Simulation summary

enargite-type Cu$_{3}$SbS$_{4}$, Cr substituting for Cu (site 1 of 2), 1 out of 12
functional: GAM
density of states N(E) averaged over approximately E$_{F}$ ± 0.4 eV: 0.442 states/eV per atom

orthorhombic Cu$_{2}$HgSnS$_{2}$Te$_{2}$ in Fmm2, orthorhombic, Cd substituting for Hg, 1 out of 4
functional: BEEF-vdW
density of states N(E) averaged over approximately E$_{F}$ ± 0.4 eV: 0.214 states/eV per atom